{"compound": "Ta4Nb4MnFe", "space_group": "Cmmm", "method": "GGA-PBEsol", "remark": "doubtful: it relaxed to a cell whose proportions differ from the given one's by over 8%", "formation energy from the elements [eV atom⁻¹]": -0.07}
{"compound": "Cd4 S1 Se2 Te1", "space_group": "P2/m, no. 10", "method": "HSE", "formation energy from the elements [eV atom⁻¹]": -0.53}
{"compound": "As1 Pd5 Sc1", "space_group": "P4/mmm, no. 123", "method": "HSE", "formation energy from the elements [eV atom⁻¹]": -0.92}
{"compound": "Al1 In1 P1 Sb1", "space_group": "Cm, no. 8", "method": "SevenNet-l3i5 (machine-learned potential)", "formation energy from the elements [eV atom⁻¹]": -0.28}
{"compound": "ordered Ba0.5Ca0.5Se", "space_group": "P6_3/mmc, no. 194", "method": "GGA-PBEsol", "formation energy from the elements [eV atom⁻¹]": -2.01}
{"compound": "K1 Li1 O1", "space_group": "P4/nmm, no. 129", "method": "RPA@r²SCAN", "formation energy from the elements [eV atom⁻¹]": -1.60}
{"compound": "Ta4V2C3", "space_group": "P3m1", "method": "r²SCAN+SOC", "formation energy from the elements [eV atom⁻¹]": -0.65}
{"compound": "Ag1 Au1 Pt1 Y1", "space_group": "I-4m2, no. 119", "method": "GGA-PBEsol", "formation energy from the elements [eV atom⁻¹]": -0.65}